r²SCAN+D3(BJ) gives ordered Al0.5Ga0.5P [Pmn21] a Γ-point frequency of the computational cell's topmost phonon branch of 470.1 cm⁻¹ and a mixing energy relative to AlP and GaP in the P42/mnm structure of 4.215 meV per atom.
r²SCAN predicts that AlCa3 [P-6m2] has an in-plane ρ0 × λ (⊥ c) of 13.53 10⁻¹⁶ Ω m² and a c-axis resistivity scaling figure of merit (ρ0λ) of 22.32 10⁻¹⁶ Ω m².
PBEsol predicts that AgGaSn2 [P4/mmm] has an atomic volume of 21.7 Å³/atom.
PET-OMat-S+D3(BJ) (machine-learned potential) gives MgCd5Se4Te2 [P31m] an atomic volume of 30.1 Å³/atom.
r²SCANh predicts that LuNaO2 [I41/amd] has a calculated Eg (direct) of 5.548 eV.
PBEsol predicts that In2La [Imma] (remark: doubtful: the average over energy may be far from the value at the Fermi level itself, and can even change the other way) has an electronic DOS in a window of about ±0.4 eV centered on the Fermi energy of 0.669 states/eV per atom.
PET-OMAD-S (machine-learned potential) gives ordered Mg0.4Cd0.6S0.4Se0.6 [R3m] a K0 of 52 GPa.
PET-OMAD-S (machine-learned potential) gives InGa3Al2P6 [Cm] a G_Hill of 39.73 GPa, an E_VRH of 101.7 GPa, a Poisson's ratio νH in the Hill approximation of 0.280, a theoretical Vickers hardness (Hv, empirical model) of 5.999 GPa, a longitudinal sound speed in the polycrystalline material of 5.928 km s⁻¹ and a transverse wave speed cT in a polycrystalline solid of 3.275 km s⁻¹.
PBEsol gives CaZn2PI3 [Pm] a static relative permittivity of 10.3.
PBEsol gives AgAsCl6K [C2] a G_Hill of 4.65 GPa, an E_VRH of 12.45 GPa, a Poisson's ratio νH in the Hill approximation of 0.337, a longitudinal sound speed in the polycrystalline material of 2.601 km s⁻¹, a transverse wave speed cT in a polycrystalline solid of 1.289 km s⁻¹ and a Debye temperature (elastic) of 140.8 K.
rSCAN predicts that Al5IrTi2 [C222] has an atomic volume of 15.1 Å³/atom.
SevenNet-l3i5 (machine-learned potential) gives Sr3CaRh4Sn4 [I4mm] a G_Hill of 5.91 GPa, an E_VRH of 16.60 GPa, a Γ-point frequency of the computational cell's topmost phonon branch of 181.8 cm⁻¹, a mixing energy relative to SrRhSn and CaRhSn in the P4/nmm structure of 0.071 meV per atom, a Poisson's ratio νH in the Hill approximation of 0.404 and a longitudinal sound speed in the polycrystalline material of 2.451 km s⁻¹.